r²SCAN+rVV10 run on (11-20)-oriented ilmenite-type NaBiO3 surface, 5.6 Å thin film finished: specific surface energy = 0.94 J m-2
PBE run on Ti3Co2NiSi3 in Amm2, (110) surface, 3.5 Å film finished: specific surface energy = 2.33 J m-2